{"formula": "corundum (alumina)", "case": "interstitial Ru, charge +3, spin 1/2, about C1 symmetry, nucleus: Ru with 6 O at 1.93 to 2.07 Å and 1 Al at 2.26 Å, part of the defect and with the most spin", "xc": "r2SCAN on HSE06 geometries", "remark": "not checked against measurements", "¹⁰¹Ru quadrupole coupling constant C_Q [MHz]": -177}